First-principles data

HSE06 band edges on the r2SCAN+rVV10 line-up predicts that a wurtzite-structured AlN(0001) thin film with zirconium (0001) top and bottom electrodes shorted together (8 cation planes thick, hcp Zr strained to fit the film, single domain) (remark: this method missed its lab check; an electrode reconstructed; an interface reacted) has a conduction-band offset from the electrode Fermi level (P away from the interface) of 2.30 eV, an electron Schottky barrier height with polarization pointing toward the interface of 2.83 eV, a hole injection barrier at the electrode from which the polarization points away of 3.38 eV and a hole injection barrier at the electrode to which the polarization points of 2.86 eV.